At the r2SCAN ΔSCF on r2SCAN+rVV10 geometries level, a surface Hf atom (bonded to 6 O; 0.8 Å below the adsorbate-free surface's top heavy atom) beside intact adsorbed AlMe2Cl on bare m-HfO2(001) surface (coverage = 0.95/nm2) (remark: its lab check passed, but had no case like this; the surface is metastable, as it has a lower form; a bond of the surface opens; less sure for a transition metal in a compound) shows a binding energy offset of the hafnium 4f7/2 photoemission peak from the substrate's own peak of 0.00 eV, an initial-state contribution to the Hf 4f7/2 core-level shift relative to the substrate peak of -0.14 eV and a final-state component of the Hf 4f7/2 CLS (referenced to the substrate line) of 0.14 eV.